Calculated properties

With rev-vdW-DF2, we obtain for Ti(N(CH3)2)2Cl adsorbed on Si-terminated C49-TiSi2(021) (axes a < c < b) a net adsorbate charge (Bader partitioning of the electron density) of -0.56 e, an adsorption-induced work function shift Δφ for a surface area of 1.36 nm² per adsorbate of -0.58 eV and a maximum harmonic vibrational wavenumber of the adsorbate of 3033 cm-1. With r²SCAN ΔSCF, we obtain for the zinc–fluorine complex (Zn_Si–F_i) in elemental silicon (charge -1, atom: Zn with 1 F at 2.06 Å and 3 Si at 2.31 to 2.33 Å, part of the defect) (remark: such values missed their lab check, which had only other elements; one k-point can split like atoms by about 0.3 eV) a Zn 2p BE shift referenced to the zinc-on-silicon defect with charge -2 of 0.58 eV, a Zn 2p BE shift due to initial-state effects, relative to the Zn-on-Si defect at q = -2 of 0.12 eV and a core-hole screening contribution to the Zn 2p binding-energy shift with respect to substitutional Zn_Si with charge -2 of 0.46 eV. With rev-vdW-DF2//r²SCAN+rVV10, we obtain for the reaction O-H* + Ru(EtCp)(dmpd) → O-Ru(EtCp)* + Hdmpd (Ru(EtCp)(dmpd) = (2,4-dimethylpentadienyl)(ethylcyclopentadienyl)ruthenium) at a full inhibitor layer of acetic acid (bound by AcOH + OH* → C2H3O2* + H2O; 0.7 per nm²) on methylated amorphous SiO2 with 2.8 Si-CH3/nm² and 1.4 OH/nm² (model of SiOCH) (in-plane cell area 1.45 nm²) (remark: not checked against measurements; one patch of a glass that a learned potential made; the slab may have a lower form) a ΔE, separated reactants → adsorbed products of 0.35 eV and a ΔE, separated reactants → separated products of 1.77 eV. With scalar-relativistic LDA, we obtain for a neutral As atom interacting with a neutral Pd atom in vacuum (collision: head-on, energy: CM frame, electronic state: lowest found) (remark: not checked against measurements) a minimum interatomic separation R_min in a collision at 1 eV of 1.716 angstrom, a minimum interatomic separation R_min in a collision at 3 eV of 1.655 angstrom, a minimum interatomic separation R_min in a collision at 10 eV of 1.520 angstrom, a minimum interatomic separation R_min in a collision at 30 eV of 1.337 angstrom, a minimum interatomic separation R_min in a collision at 100 eV of 1.103 angstrom and a minimum interatomic separation R_min in a collision at 300 eV of 0.877 angstrom. With rev-vdW-DF2, we obtain for MoBr2 on the Si-terminated tetragonal MoSi2(112) surface at an initial O coverage of 12.1 atoms/nm² (slab cell with a surface area of 1.24 nm²) (remark: this method missed its lab check on clean surfaces; the surface itself rearranges; a bond is so stretched that an adsorbate may be little more than its pieces; the layer has a lower arrangement that the search missed; may include a further rebuilding of the surface) a reaction energy of formation from solid molybdenum, gaseous HBr and gaseous H2 of -1.22 eV and an adsorption energy difference from the bare surface (positive if weaker) of 1.86 eV. With PBEsol, we obtain for polar orthorhombic ZrO2 (space group 29) with cation-site Lu at 6.25% and compensating O vacancies on 1.56% of the O sublattice ((111) thin film under +2% biaxial strain, one quasirandom Zr30Lu2O63 supercell) (remark: not checked against measurements) an εr^S (static, mean) of 30.4, an εzz^S (static, z along the film normal) of 29.3, an ε∞ (mean) of 5.41, a clamped static relative permittivity along a (long axis) of 23.6, an εb at fixed strain (static) of 31.9 and a clamped static relative permittivity along the polar axis c of 35.6. With HSE06, we obtain for monoclinic (P21/c) ZrO2 with Ca on 3.12% of the cation sites and Nb on 6.25% of the cation sites (stress-free, one quasi-random Zr29Nb2CaO64 cell) (remark: not checked against measurements) an ε∞ (mean) of 4.56. Calculations on the Frank partial at the edge of an interstitial-type faulted loop in boron monoarsenide (space group F-43m) (Burgers vector 1/3⟨111⟩, line along ⟨110⟩, fault plane (111), core structure: 5/7 ring, with every atom fourfold, dipole array with cores 17 Å apart) with dielectric-dependent r²SCAN hybrid on r²SCAN geometries (remark: not checked against measurements; the cell has little or no gap, so it may not be converged; an electronic state is unsure) yield a total energy per unit length of dislocation line, E_core + Eel + ESF, As/B core average of 2.026 eV/Å. Calculations on gaseous Ta(NtBu)Br3⁻ (doublet, anion of: tribromo(tert-butylimido)tantalum) with ωB97X-D3(BJ) yield a largest Br–Ta–N bond angle of 113 degrees. Calculations on the etch step HF(g) → F (on 1 Ru) + H (on 1 O) (HF splitting its H-F bond, starting over Ru and O) on Ru(0001), with a quarter layer of O in hcp hollows (2×2) (1.01 nm² cell) with transition-state theory on r²SCAN+rVV10 (remark: not checked against measurements) yield a log10(k/s⁻¹) from the adsorbed state at 25 °C of 10.5, a log10(k/s⁻¹) from the adsorbed state at 250 °C of 11.4 and a log10(k/s⁻¹) from the adsorbed state at 600 °C of 11.8. With PBEsol + transition-state theory with r²SCAN vibrations, we obtain for Al3Ni2 (space group P-3m1) (no deviation from stoichiometry) (remark: the same calculation in r2SCAN missed its lab check on diffusion in compounds; leaves out a mechanism that could be faster; a lower path may exist) a diffusion activation energy Q in the c direction at 300 °C for net transport of entire formula units (not tracer diffusion) of 3.68 eV, a log10 Dc of whole formula units (Dc in cm²/s, net transport along c, not tracer) at 100 °C of -50.2, a log10 Dc of whole formula units (Dc in cm²/s, net transport along c, not tracer) at 300 °C of -32.8 and a log10 Dc of whole formula units (Dc in cm²/s, net transport along c, not tracer) at 400 °C of -28.0. Calculations on the aqueous cleavage of the Ga-N bond of [Ga(OH)3-NH2]⁻ (a cluster model of GaN in an alkali) by acid hydrolysis with H3O⁺ (extra explicit H2O: 3, etchant: 1 mol/L, reaction type: hydrolysis) with ωB97M-V/SMD//B3LYP-D4 (remark: this method missed its lab check; includes the metal's uptake of water; the metal may hold too few waters) yield a G(reactant complex) − G(separated reactants) at 25 °C of -96.3 kJ/mol, a ΔG(separated reactants → TS) at 25 °C for Ga–N rupture of -57.4 kJ/mol and a G(product complex) − G(separated reactants) at 25 °C of -91.4 kJ/mol. With LDA on r²SCAN+rVV10 geometries, we obtain for a vacuum-separated Hf0.5Zr0.5O2 (001) slab containing 6 cation planes and constructed from the non-centrosymmetric orthorhombic structure (space group Pca2_1) (polar axis c, Hf and Zr in alternate planes, 1×2 cell, with 2 × (OH⁻ added on the positive face and H⁺ added on the negative face), doped with 1 La for Hf and 1 interstitial H per 53 Å² cell, dopants in the outermost cation layer at the polarization's negative face) (remark: the same calculation in r2SCAN+rVV10 missed its lab check; includes a lasting rearrangement of the host with the dopants in the middle) a segregation energy relative to the film center (negative if favorable) of -1.929 eV per La. Calculations on the aqueous conversion of [Ba(C5H7O2)(H2O)6]⁺ (dodecahedral, singlet, ligand bound by 2 carbonyl O) to [Ba(C5H7O2)(H2O)5]⁺ (capped trigonal prismatic, singlet, ligand bound by 2 carbonyl O) (balanced by liquid water; ligand, in any protonation state: acetylacetonate) with ωB97M-V/SMD//B3LYP-D4 with 12 explicit outer waters and a learned potential's vibrations (remark: not checked against measurements; unsure by about 10 kJ/mol) yield a standard Gibbs energy difference (products − reactants) at 25 °C of 14.0 kJ/mol. With CCSD(T)//ωB97X-D3(BJ), we obtain for the gas-phase dissociative ionization e⁻ + Re(NMe2) → Re + NMe2⁺ + 2 e⁻ (remark: not checked against measurements; a ground state's spin is unsure; the ion is taken intact, though it has a lower isomer) a thermochemical reaction threshold ΔE(0 K) of 11.06 eV. Calculations on the Σ7 (111) twist grain boundary in fluorite NiSi2 with RPBE (remark: not checked against measurements) yield a grain-boundary energy, γGB of 0.689 J m-2.